amorphous indium gallium zinc oxide with an atomic ratio of In:Ga:Zn = 2:1:3, metal atom (of those within 4 Å) whose 1s level changes most at interstitial H (charge +1) by LAK ΔSCF on r²SCAN geometries (remark: not checked against measurements; a learned potential made the glass; most sites include a lasting rearrangement of the glass) → 1σ spread of the Zn 2p core-level binding-energy shift over 13 sites where that atom is Zn 0.22 eV
initially clean GaAs(110) with 4.4 adsorbed HCl molecules per nm², surface area of 1.35 nm² per cell by r²SCAN+rVV10 → mean net atomic charge (Bader) before modification, surface As that gains 1 added H neighbours -0.63 e, Q_Bader (mean, after modification) of surface As bonded to 1 added H -0.30 e, starting mean length of the surviving As–Ga back bonds at surface As to which 1 added H will be bonded 2.435 Å, mean bond distance from surface As carrying 1 added H to its back-bonded Ga neighbors, intact bonds, after modification 2.439 Å
2H-WSe2, Cr dopant on a W site by HSE (remark: this method missed its lab check on levels) → E_ZPL (hole capture, initial charge -1) 0.95 eV, relaxation energy E_rel (hole capture, initial charge -1) 0.10 eV, mean phonon energy of the q → q + 1 hole-capture transition with q = -1 19 meV, lower bound to the Huang-Rhys S factor for hole capture at a centre in charge state -1 5.4, classical activation energy for non-radiative capture of a hole by the defect with charge -1 1.71 eV, peak photon energy emitted if hole capture by the -1 charge state is radiative 0.85 eV
hydroxylated rutile SnO2(110) with 4.7 on-top OH and 4.7 bridging OH per square nanometre, reaction O-Ga(NMe2)2* + H2O → O-Ga(NMe2)(OH)* + HNMe2 (co-reactant's ligand exchange; following O-H* + Ga(NMe2)3 → O-Ga(NMe2)2* + HNMe2; the grafted Ga is bonded to one O and one OH of the surface), A = 1.29 nm² per surface cell by transition-state theory on HSE06-D3(BJ)//r²SCAN+rVV10 (remark: r2SCAN+rVV10 missed its lab check on barriers; a barrierless path may exist; a structure isn't fully relaxed; charge probably enters the slab's conduction band, so it's sensitive to the k-mesh and method; sensitive to the slab's thickness; the products lie above the transition state; the reference surface relaxed to a lower form; the starting surface has a lower form; the surface rearranged as it relaxed) → log10 k (s⁻¹) for barrier crossing from the adsorbed state, 100 °C 7.9, log10 k (s⁻¹) for barrier crossing from the adsorbed state, 200 °C 8.9, log10 k (s⁻¹) for barrier crossing from the adsorbed state, 300 °C 9.5, log10 k (s⁻¹) for barrier crossing from the adsorbed state, 400 °C 10.0